| formula | symmetry | case | method | computed band gap [eV] |
|---|---|---|---|---|
| Ti<sub>3</sub>Te | Pm-3n | - | DFT-HSE06 | 0.0 |
| SnSb<sub>2</sub>Te<sub>4</sub> | R-3m | under uniaxial strain of -0.75% in the [1-100] direction | DFT-HSE06 | 0.5 |